Na2AgAuTe2 (P-6m2, no. 187) | PBEsol | C33 23.57 GPa | C44 7.49 GPa | Voigt-Reuss-Hill Poisson ratio ν_VRH 0.334 | longitudinal wave speed c_L in a polycrystal 2.799 km s⁻¹ | polycrystalline transverse sound velocity 1.398 km s⁻¹ | θ_D from the mean sound velocity 157.9 K
CaAuInGa (Cmc21, no. 36), (010) face, film 5.3 angstroms in thickness | r2SCAN | work function φ 3.24 eV
Cd3Hg3S2Se4 (P1, no. 1) | PET-OMAD-S (machine-learned potential) | formation energy per atom -0.39 eV atom⁻¹
Ba2AgB2O6 (C2/m, no. 12), V_O⁰ defect (site 1 of 2), 66-atom simulation cell | HSE06 | density of states within about 0.4 eV of the Fermi energy 0.096 states/eV per atom
Sc3Pd2Zn3 (P-62m, no. 189) | r2SCAN | lattice parameter a 6.947 Å | c 3.441 Å | theoretical density 6.278 g/cm³ | ⟨d_NN⟩ 2.721 Å | shortest interatomic distance 2.721 Å
ThCdNAs (R-3m, no. 166), S_N defect, site fraction 1/8 | PBEsol | substitutional energy 0.45 eV
Zn2SnSe4 (I-4, no. 82), Pb_Sn defect, site fraction 1/5 | PET-OMat-S (machine-learned potential) | substitutional energy 0.83 eV
TaFe (Pm-3m, no. 221), Fe_Ta⁰ defect, 32-atom simulation cell, Ta-rich chemical potentials | MACE-MPA-0 (machine-learned potential) | defect formation energy 0.56 eV
Ge2STe (P21/m, no. 11), (010) face, film 4.0 angstroms in thickness | HISS (remark: doubtful: it includes the strain energy of another functional's geometry) | surface formation energy 0.15 J/m²
TaNb2W2Mo (Cmmm, no. 65), (010) face, film 11.4 angstroms in thickness | r2SCAN | surface formation energy 2.79 J/m²
SrAgIn2 (Cmcm, no. 63), Ag_In⁰ defect, 32-atom simulation cell | optPBE-vdW | density of states within about 0.4 eV of the Fermi energy 0.429 states/eV per atom
Ti5Ru6Zn (C2/m) | optB88-vdW | density of states within about 0.4 eV of the Fermi energy 0.488 states/eV per atom
MgRuAs (Pnma, no. 62), V_Ru⁰ defect, 24 atoms per supercell, pure elements as reference | r2SCAN | defect formation energy 0.72 eV
HoMn2Si2 (I4/mmm) | PBEsol | density of states within about 0.2 eV of the Fermi energy 1.284 states/eV per atom | spin polarization near E_F -63.00 % | maximum spin magnetic moment on a single atom 3.681 μB
Ta2W3Mo4 (P-3m1, no. 164) | PBEsol | K_0 282 GPa
Mg4Au2Sn (R-3m, no. 166), (10-11) face, film 11.9 angstroms in thickness | r2SCAN+SOC | surface formation energy 0.84 J/m²
LaTaGe (P4/nmm, no. 129), (100) face, film 6.1 angstroms in thickness | PBEsol | surface formation energy 1.70 J/m²
In4Ga3AlN8 (Cmm2, no. 35), Si_In defect (site 3 of 3), site fraction 1/8 | r2SCAN+D3(BJ) | theoretical largest energy gap near the Fermi level 1.034 eV | theoretical E_gap (HOMO-LUMO) 0.000 eV
HfZrSbAs (P-6m2, no. 187) | r2SCAN | lattice parameter a 3.921 Å | c 13.24 Å
ScMn6GaGe5 (P-6m2, no. 187) | PBEsol+DMFT | largest screened d-shell local moment in the paramagnetic phase 1.866 μB | max. d-shell μ_inst 2.600 μB
MoPt2Si3 (Pmc21, no. 26), Cu_Pt defect (10-fold site), site fraction 1/8 | r2SCAN | substitutional energy 1.59 eV
RuO2 (P42/mnm, no. 136), H_i⁰ defect, 24-atom simulation cell | rev-vdW-DF2 | density of states within about 0.4 eV of the Fermi energy 0.625 states/eV per atom
LaTi2Rh2 (I4/mmm, no. 139), Ti_La⁰ defect, 25-atom simulation cell | r2SCAN (remark: doubtful: a missing or small moment may come from starting with too little spin, or none) | density of states within about 0.4 eV of the Fermi energy 0.950 states/eV per atom
YNi4Ge (Cmmm, no. 65) | PET-OMat-S (machine-learned potential) | cell volume per atom 14.0 A^3/atom